{"compound": "Be4SiN4", "space_group": "Pmma", "system": "ion: Be, by: vacancy, directions: 1", "method": "a search for hops corrected in HSE06 (with a learned potential, which alone relaxed some or all structures)", "E_m(V_Be) along the lowest-barrier path (HSE06) [eV]": 0.57}